* rhodium monosilicide (Pnma, orthorhombic), Ti solute, chemical-potential range limited by precipitation of the pure elements or by vacancies forming spontaneously, without other compounds as competing phases: r2SCAN (remark: this method missed its lab check; this route is in doubt) equilibrium activation energy Q for diffusion via Rh vacancies in the Rh-rich limit, measured from its lowest-energy site 7.30 eV, equilibrium activation energy for diffusion by the Rh vacancy mechanism, relative to its most stable site (Si-rich limit) 3.84 eV
* rhodium aluminide (Pm-3m, cubic), K solute, chemical-potential range limited by precipitation of the pure elements or by vacancies forming spontaneously, without other compounds as competing phases: r2SCAN (remark: this method missed its lab check; may not be converged with the cell's size; this route is in doubt) equilibrium activation energy Q for diffusion via Rh vacancies in the Rh-rich limit, measured from its lowest-energy site 8.41 eV, equilibrium activation energy for diffusion by the Rh vacancy mechanism, relative to its most stable site (Al-rich limit) 3.09 eV